Calculated properties

Q: What does HSE06 hybrid DFT give for the (001) surface of Ca2FeN2 (C2/m) (16.9 Å film) (remark: not the ground state; doubtful)?
A: The electron affinity is 1.3 eV.

Q: What does HSE06 hybrid DFT give for M-YTaO4(110) (C2/c) (9.5 Å slab)?
A: The electron affinity is 1.0 eV.